Relaxed structures from a DFT study of N on O's site next to P on Si's site in ZrSiO4 (I41/amd)

They can include metastable forms, forms that only their symmetry keeps from distorting, and reference structures, such as a clean host or a free molecule. Many lattices were held, and may come from another functional. Learned potentials proposed many of the starting structures, and made any amorphous part.

A supercell with the defect (1 N, 63 O, 1 P, 15 Si and 16 Zr atoms, charge -2), relaxed in r2SCAN:
96
Lattice="6.6228 6.6228 5.988 -6.6228 -6.6228 5.988 6.6228 -6.6228 -5.988" pbc="T T T"
O 6.623 -6.192 -4.819
Si 6.623 -4.971 -3.747
O 5.394 -4.965 -2.685
O 7.851 -4.965 -2.685
Zr 3.294 -4.947 -2.25
O 3.304 -9.482 -1.825
O 3.288 -7.036 -1.828
O 3.273 -2.862 -1.815
O 9.972 -2.862 -1.815
O 6.623 -2.913 -1.212
Si 3.298 -8.259 -0.762
Zr 6.622 -4.948 -0.732
Si 3.304 -1.64 -0.747
Si 9.941 -1.64 -0.747
O 2.093 -4.977 -0.302
O 4.518 -4.95 -0.335
O 2.084 -8.268 0.308
O 4.515 -8.235 0.3
O 4.518 -1.673 0.319
O 8.727 -1.674 0.319
O 2.104 -1.618 0.343
O 11.141 -1.618 0.343
Zr 0 -8.325 0.734
Zr 6.623 -1.542 0.718
Si 3.318 -4.953 0.756
Zr 0 -1.659 0.765
O 6.623 0.34 1.04
O 6.623 -6.164 1.141
O 0 -10.391 1.157
O 0 -6.22 1.22
O 6.622 -3.749 1.178
O 0 -3.784 1.259
O 3.304 -6.17 1.82
O 3.313 -3.735 1.822
O 3.325 0.46 1.835
O 9.92 0.459 1.835
Zr 3.335 -8.249 2.235
Si 6.623 -4.968 2.235
Zr 3.33 -1.642 2.237
Zr 9.914 -1.642 2.237
Si 0 -5.007 2.32
O -1.226 -8.338 2.639
O 1.226 -8.337 2.639
O 5.389 -1.655 2.69
O 7.856 -1.656 2.69
O -1.231 -1.644 2.675
O 1.23 -1.643 2.675
P 6.622 2.674 2.684
O -1.246 -4.998 3.338
O 1.245 -4.998 3.338
O 5.402 -4.987 3.313
O 7.843 -4.987 3.313
O 5.442 1.791 3.367
O 7.802 1.791 3.367
Si 0 -8.327 3.703
Si 0 -1.66 3.736
Si 6.622 -1.657 3.738
Zr 3.328 1.676 3.738
Zr -3.296 -4.96 3.755
Zr 3.296 -4.96 3.755
O -3.281 -7.048 4.171
O 3.28 -7.048 4.171
O 3.319 -2.859 4.162
O 3.335 -0.413 4.16
O -0.001 -7.091 4.717
O 0 -2.871 4.792
O 6.622 -2.893 4.802
O -0.001 -0.413 4.778
O 6.623 -0.442 4.826
O 6.622 3.748 5.049
Zr 6.622 -5.068 5.202
Si 3.324 -1.636 5.226
Zr 0 -5.031 5.411
Zr 6.622 1.621 5.352
O -2.137 -4.953 5.648
O 2.137 -4.953 5.648
O -4.55 -4.973 5.681
O 4.549 -4.974 5.681
O 4.529 1.646 5.686
O 2.104 1.673 5.653
O 2.108 -1.612 6.288
O 4.538 -1.645 6.296
Si -3.318 -4.953 6.743
Si 3.317 -4.953 6.743
Zr 0 -1.648 6.681
Si 3.304 1.67 6.744
N -0.001 -3.723 7.121
O -3.308 -3.73 7.81
O 3.307 -3.73 7.81
O 3.318 0.453 7.808
O 3.309 2.887 7.81
Zr 3.287 -1.626 8.223
O -1.267 -1.5 8.659
O 1.266 -1.5 8.659
Si 0 -1.881 9.677
O 0 -0.535 10.773

A supercell with the defect (1 N, 63 O, 1 P, 15 Si and 16 Zr atoms, charge -2), relaxed in HSE06:
96
Lattice="6.6228 6.6228 5.988 -6.6228 -6.6228 5.988 6.6228 -6.6228 -5.988" pbc="T T T"
O 6.623 -6.191 -4.824
Si 6.623 -4.973 -3.748
O 5.396 -4.967 -2.683
O 7.849 -4.967 -2.683
Zr 3.294 -4.944 -2.249
O 3.304 -9.478 -1.83
O 3.288 -7.038 -1.833
O 3.275 -2.86 -1.818
O 9.97 -2.859 -1.818
O 6.622 -2.914 -1.213
Si 3.298 -8.258 -0.763
Zr 6.622 -4.95 -0.731
Si 3.304 -1.639 -0.747
Si 9.941 -1.639 -0.747
O 2.096 -4.979 -0.304
O 4.515 -4.951 -0.339
O 2.088 -8.268 0.31
O 4.511 -8.236 0.304
O 4.514 -1.671 0.322
O 8.731 -1.671 0.322
O 2.108 -1.62 0.347
O 11.137 -1.619 0.348
Zr 0 -8.328 0.731
Zr 6.623 -1.544 0.71
Si 3.319 -4.953 0.757
Zr 0 -1.66 0.765
O 6.624 0.331 1.019
O 6.623 -6.165 1.137
O 0 -10.396 1.151
O 0 -6.219 1.217
O 6.623 -3.757 1.172
O 0 -3.791 1.255
O 3.306 -6.167 1.825
O 3.315 -3.737 1.826
O 3.325 0.464 1.84
O 9.919 0.464 1.84
Zr 3.337 -8.248 2.234
Si 6.623 -4.972 2.235
Zr 3.333 -1.64 2.236
Zr 9.912 -1.64 2.236
Si 0 -5.009 2.321
O -1.224 -8.341 2.63
O 1.223 -8.34 2.631
O 5.392 -1.653 2.685
O 7.853 -1.654 2.685
O -1.228 -1.645 2.67
O 1.227 -1.645 2.67
P 6.622 2.679 2.693
O -1.245 -4.998 3.341
O 1.244 -4.998 3.341
O 5.406 -4.988 3.319
O 7.84 -4.988 3.319
O 5.445 1.8 3.379
O 7.8 1.801 3.379
Si 0 -8.331 3.697
Si 0 -1.659 3.736
Si 6.622 -1.655 3.737
Zr 3.328 1.679 3.739
Zr -3.294 -4.958 3.757
Zr 3.293 -4.958 3.757
O -3.283 -7.051 4.166
O 3.282 -7.051 4.166
O 3.319 -2.855 4.158
O 3.334 -0.415 4.155
O -0.001 -7.097 4.713
O 0 -2.864 4.8
O 6.622 -2.887 4.806
O -0.001 -0.416 4.783
O 6.623 -0.444 4.83
O 6.622 3.75 5.054
Zr 6.622 -5.068 5.2
Si 3.324 -1.635 5.225
Zr 0 -5.033 5.417
Zr 6.622 1.622 5.357
O -2.141 -4.953 5.646
O 2.14 -4.953 5.645
O 2.107 1.673 5.649
O -4.547 -4.973 5.676
O 4.546 -4.974 5.676
O 4.526 1.645 5.684
O 2.111 -1.614 6.292
O 4.535 -1.645 6.298
Si -3.319 -4.952 6.743
Si 3.318 -4.952 6.743
Zr 0 -1.654 6.683
Si 3.303 1.67 6.745
N 0 -3.727 7.126
O -3.309 -3.733 7.815
O 3.308 -3.733 7.815
O 3.315 0.456 7.813
O 3.307 2.885 7.814
Zr 3.285 -1.625 8.222
O -1.266 -1.508 8.655
O 1.265 -1.508 8.655
Si 0 -1.881 9.678
O 0 -0.539 10.778

A supercell with the defect (1 N, 63 O, 1 P, 15 Si and 16 Zr atoms, charge -2), relaxed in PBEsol:
96
Lattice="6.6228 6.6228 5.988 -6.6228 -6.6228 5.988 6.6228 -6.6228 -5.988" pbc="T T T"
O 6.623 -6.194 -4.83
Si 6.623 -4.97 -3.746
O 5.391 -4.963 -2.674
O 7.854 -4.964 -2.674
Zr 3.293 -4.948 -2.249
O 3.304 -9.485 -1.837
O 3.288 -7.034 -1.839
O 3.272 -2.864 -1.826
O 9.973 -2.864 -1.826
O 6.622 -2.914 -1.199
Si 3.299 -8.26 -0.762
Zr 6.622 -4.949 -0.733
Si 3.304 -1.639 -0.746
Si 9.941 -1.639 -0.746
O 2.091 -4.978 -0.314
O 4.521 -4.952 -0.347
O 2.083 -8.269 0.32
O 4.518 -8.237 0.312
O 4.52 -1.672 0.331
O 8.725 -1.672 0.33
O 2.1 -1.619 0.354
O 11.145 -1.619 0.354
Zr 0 -8.321 0.735
Zr 6.622 -1.537 0.72
Si 3.319 -4.953 0.756
Zr 0 -1.657 0.769
O 6.622 0.347 1.036
O 0 -10.389 1.144
O 6.623 -6.167 1.131
O 0 -6.222 1.209
O 0.001 -3.78 1.247
O 6.623 -3.744 1.166
O 3.303 -6.173 1.831
O 3.314 -3.732 1.833
O 3.323 0.456 1.846
O 9.922 0.456 1.846
Zr 3.335 -8.251 2.235
Si 6.622 -4.966 2.234
Zr 3.33 -1.642 2.238
Zr 9.915 -1.642 2.238
Si 0 -5.006 2.319
O -1.229 -8.337 2.628
O 1.229 -8.337 2.629
O 5.387 -1.655 2.678
O 7.858 -1.655 2.678
O -1.233 -1.645 2.665
O 1.233 -1.645 2.665
P 6.623 2.678 2.684
O -1.248 -4.997 3.349
O 1.248 -4.997 3.349
O 5.399 -4.986 3.324
O 7.845 -4.986 3.324
O 5.44 1.785 3.378
O 7.805 1.784 3.378
Si -0.001 -8.328 3.703
Si 0 -1.663 3.737
Si 6.622 -1.658 3.739
Zr 3.33 1.675 3.739
Zr -3.299 -4.96 3.754
Zr 3.298 -4.96 3.754
O 3.335 -0.411 4.149
O -3.282 -7.045 4.159
O 3.282 -7.045 4.159
O 3.319 -2.862 4.151
O -0.001 -7.086 4.727
O 0 -2.877 4.805
O 6.622 -2.896 4.814
O -0.001 -0.412 4.789
O 6.622 -0.441 4.837
O 6.622 3.747 5.054
Zr 6.622 -5.063 5.204
Si 3.324 -1.637 5.226
Zr 6.622 1.624 5.347
Zr 0 -5.033 5.403
O -2.134 -4.953 5.637
O 2.133 -4.953 5.637
O 2.101 1.671 5.641
O -4.552 -4.972 5.669
O 4.551 -4.972 5.669
O 4.532 1.645 5.675
O 2.104 -1.614 6.3
O 4.54 -1.646 6.308
Si -3.317 -4.953 6.743
Si 3.316 -4.954 6.743
Zr 0 -1.649 6.683
Si 3.303 1.67 6.744
N 0 -3.725 7.111
O -3.305 -3.729 7.822
O 3.304 -3.729 7.822
O 3.319 0.45 7.819
O 3.308 2.89 7.821
Zr 3.287 -1.628 8.223
O -1.267 -1.497 8.647
O 1.267 -1.497 8.647
Si 0 -1.874 9.679
O 0 -0.53 10.783

A supercell with the defect (1 N, 63 O, 1 P, 15 Si and 16 Zr atoms, charge -2), relaxed in RPBE:
96
Lattice="6.6228 6.6228 5.988 -6.6228 -6.6228 5.988 6.6228 -6.6228 -5.988" pbc="T T T"
O 6.623 -6.2 -4.82
Si 6.623 -4.972 -3.746
O 5.386 -4.965 -2.683
O 7.859 -4.965 -2.683
Zr 3.292 -4.947 -2.251
O 3.303 -9.488 -1.827
O 3.288 -7.029 -1.829
O 3.266 -2.868 -1.817
O 9.979 -2.868 -1.817
O 6.622 -2.917 -1.206
Si 3.298 -8.259 -0.762
Zr 6.622 -4.946 -0.73
Si 3.303 -1.639 -0.746
Si 9.942 -1.639 -0.746
O 2.085 -4.977 -0.307
O 4.524 -4.949 -0.338
O 2.078 -8.268 0.311
O 4.521 -8.235 0.303
O 4.524 -1.675 0.321
O 8.72 -1.675 0.321
O 2.097 -1.614 0.346
O 11.148 -1.614 0.346
Zr 0 -8.327 0.735
Zr 6.622 -1.529 0.721
Si 3.317 -4.951 0.754
Zr 0 -1.661 0.771
O 6.623 -6.167 1.138
O 6.623 0.352 1.058
O 0 -10.387 1.154
O 0 -6.228 1.218
O 6.623 -3.734 1.177
O 0 -3.778 1.257
O 3.3 -6.175 1.821
O 3.311 -3.727 1.823
O 3.327 0.453 1.835
O 9.918 0.453 1.835
Zr 3.334 -8.249 2.235
Si 6.623 -4.962 2.233
Zr 3.331 -1.64 2.237
Zr 9.914 -1.641 2.237
Si 0 -5.008 2.318
O -1.234 -8.339 2.64
O 1.233 -8.339 2.64
O 5.383 -1.653 2.688
O 7.862 -1.654 2.688
O -1.238 -1.645 2.675
O 1.237 -1.645 2.675
P 6.622 2.675 2.681
O -1.252 -4.997 3.34
O 1.251 -4.997 3.34
O 5.395 -4.987 3.314
O 7.85 -4.987 3.314
O 5.437 1.767 3.356
O 7.808 1.767 3.356
Si -0.001 -8.326 3.706
Si -0.001 -1.662 3.738
Si 6.622 -1.662 3.739
Zr 3.331 1.676 3.737
Zr -3.297 -4.958 3.755
Zr 3.296 -4.958 3.755
O -3.278 -7.041 4.169
O 3.277 -7.041 4.169
O 3.32 -2.865 4.161
O 3.335 -0.406 4.159
O -0.001 -7.079 4.722
O 0 -2.882 4.794
O 6.622 -2.904 4.804
O -0.001 -0.408 4.781
O 6.622 -0.439 4.827
O 6.622 3.741 5.049
Zr 6.622 -5.072 5.2
Si 3.324 -1.636 5.226
Zr 6.622 1.616 5.345
Zr 0 -5.03 5.408
O -2.13 -4.949 5.646
O 2.129 -4.949 5.646
O -4.556 -4.973 5.677
O 4.556 -4.973 5.678
O 4.537 1.646 5.681
O 2.098 1.674 5.65
O 2.101 -1.613 6.291
O 4.544 -1.645 6.299
Si -3.318 -4.952 6.742
Si 3.317 -4.952 6.742
Zr 0 -1.648 6.682
Si 3.305 1.672 6.742
N 0 -3.718 7.109
O -3.307 -3.723 7.812
O 3.306 -3.723 7.812
O 3.321 0.447 7.808
O 3.311 2.895 7.812
Zr 3.287 -1.626 8.223
O -1.271 -1.493 8.659
O 1.27 -1.493 8.659
Si -0.001 -1.879 9.679
O 0 -0.53 10.775
